DFT results

| formula | space group | system | method | remark | result |
|---|---|---|---|---|---|
| monoclinic hafnium dioxide | P2₁/c | tellurium substitutional on oxygen (TeO), charge -1, spin 1/2, on the O site with 3 Hf at a mean 2.08 Å, about C1 symmetry, nucleus: Hf with 7 O at 2.05 to 2.24 Å, 3.45 Å from the atom with the most spin | HSE06 | - | net spin on the atom (in its Voronoi cell) 0.011 electrons; net d spin on the atom (in its PAW sphere) 0.010 electrons |
| 3C-silicon carbide | - | platinum substitutional on silicon (PtSi), 3C polytype, charge -1, spin 3/2, about Td symmetry, nucleus: Si with 4 C at 1.87 to 1.89 Å, 6.17 Å from the atom with the most spin, mean of 12 alike | DD-PBE0 on HSE06 geometries | - | net spin on the atom (in its Voronoi cell) 0.005 electrons |
| diamond cubic Si | Fd-3m | Pt on Si's site next to interstitial Na, charge 0, spin 1/2, about C1 symmetry, nucleus: Si with 4 Si at 2.35 to 2.36 Å, 5.93 Å from the atom with the most spin | HSE06 | the ground state is unsure | net spin on the atom (in its Voronoi cell) 0.028 electrons; net s spin on the atom (in its PAW sphere) 0.003 electrons; net p spin on the atom (in its PAW sphere) 0.011 electrons; net d spin on the atom (in its PAW sphere) 0.001 electrons |
| hexagonal La2O3 | P-3m1 | Si on La's site next to interstitial O, charge +2, spin 1/2, about Cs symmetry, nucleus: La with 7 O at 2.31 to 2.73 Å, 3.3 Å from the atom with the most spin, mean of 2 alike | HSE06 | - | net spin on the atom (in its Voronoi cell) 0.001 electrons; net p spin on the atom (in its PAW sphere) 0.001 electrons; net d spin on the atom (in its PAW sphere) -0.001 electrons; net f spin on the atom (in its PAW sphere) 0.001 electrons |
| HZO | Pc | scandium–lanthanum complex (ScHf–LaHf), polar orthorhombic phase, Hf and Zr in alternate (001) planes, charge -1, spin 1/2, about C1 symmetry, nucleus: La with 8 O at 2.30 to 2.94 Å, part of the defect, 2.31 Å from the atom with the most spin | r²SCAN on HSE06 geometries | this charge is never the stable one | net spin on the atom (in its Voronoi cell) 0.033 electrons |